First-principles data

r2SCAN+rVV10 run on amorphous HfO2 with 6.7 OH per nm², reaction [C2H4S2]H* + HfCl4 → [C2H4S2]HfCl3* + HCl at a full inhibitor layer of 1,2-ethanedithiol (bound by ethanedithiol + OH* → C2H5S2* + H2O; 3.3 per nm²), less one molecule per cell,, 1.19 nm² cell (remark: one patch of a glass that a learned potential made) finished: Bader charge of the reacting S atom at the transition state = -0.62 e, Bader charge of the reacting H atom at the transition state = 0.34 e, Bader charge of the reacting Hf atom at the transition state = 2.37 e, Bader charge of the reacting Cl atom at the transition state = -0.41 e